First-principles data

r2SCAN meta-GGA run on orthorhombic Na2CuO2 (010) [No. 71], film thickness 6.8 Å (remark: doubtful: it includes the strain energy of another functional's geometry) finished: surface energy per unit area = 0.7 J/m²
DFT-LDA run on orthorhombic zirconium nitride bromide (ZrNBr) [No. 59], 2D sheet, 1L nanosheet finished: CBM depth below vacuum = 4.6 eV
MACE-MPA-0 (machine-learned potential) run on monoclinic In2Al8P5As5 [No. 8] finished: formation energy per atom = -0.5 eV/atom
DFT-LDA run on face-centered cubic copper (111), film thickness 6.3 Å (remark: doubtful) finished: average DOS within approximately ±0.2 eV of the Fermi level = 0.341 states/eV per atom
DFT (PBEsol) run on inverse spinel cadmium orthostannate [No. 74], Cd-site Sb (Sb_Cd) (4-fold site), 1 in every 8 substituted finished: calculated width of the largest electronic gap close to EF = 0.571 eV, calculated electronic gap between occupied and empty levels = 0.000 eV
r2SCAN meta-GGA run on monoclinic ScGa4Al3N8 [No. 6], neutral vacant Ga site (Va_Ga) (site 1 of 4), 32-atom cell, chemical potentials of the pure elements (remark: doubtful: the cell, or its vacuum, may be too small for this result) finished: formation energy E_f = 7.3 eV
DFT (PBEsol) run on rhombohedral In2GaAl2As5 (11-20) [No. 160], film thickness 8.3 Å finished: mean NN distance = 2.478 angstrom, vertical distance between the film's topmost and bottommost nuclei = 7.086 angstrom, shortest interatomic contact = 2.435 angstrom
PBE+D3(BJ) run on rhombohedral PbCdSSe [No. 160], Pb-site In (In_Pb), 1 in every 7 substituted (remark: doubtful: it includes the strain energy of another functional's geometry) finished: energy of substitution = 0.4 eV
MACE-MPA-0 (machine-learned potential) run on Hf2ZrSnSe8, 2D sheet (remark: doubtful: the cell and its end members may not have kept one structure) finished: mixing energy relative to isostructural Hf3ZrSe8 and ZrSn3Se8 sheets = 20.32 meV per atom
r2SCAN meta-GGA run on orthorhombic HfWO4 (010) [No. 65], film thickness 10.4 Å finished: work function Φ = 3.3 eV
DFT (PBE) run on cubic lead(II) telluride (PbTe) [No. 225], (110) facet, film thickness 18.1 Å finished: VBM depth below vacuum = 4.6 eV [experiment: PbTe (Fm-3m): ionisation energy 5 eV (photoemission threshold)]
DFT (PBE) run on In2Al2S5O [C2] finished: calculated bandgap energy = 0.8 eV
DFT (PBE) run on trigonal SnGe2Se2Te (11-20) [No. 156], film thickness 6.2 Å finished: VBM depth below vacuum = 4.9 eV
SevenNet-0 (machine-learned potential) run on cubic Rb4ClF3 [No. 221] finished: formation energy per atom = -2.4 eV/atom
PBE+D3 run on cadmium metastannate (CdSnO3), (0001)-oriented slab, approximately 15 Å thick, indexed in the ordered unit cell, with Mg on the outermost Cd sites finished: CBM depth below vacuum = 4.3 eV
PW91 run on PbBi2Te4, sheet finished: VBM depth below vacuum = 5.5 eV